PBEsol at r2SCAN's lattice predicts that a substitutional carbon impurity at the oxygen site (C$_{\mathrm{O}}$) in ordered Hf$_{0.5}$Zr$_{0.5}$O$_{2}$ [Pc, no. 7] (orthorhombic (polar), (001) planes occupied alternately by Hf and Zr, defect charge -2, O site with CN = 4, C1 local symmetry) has a mean distance from C to 2 Hf neighbours (for the defect's C) of 2.120 Å.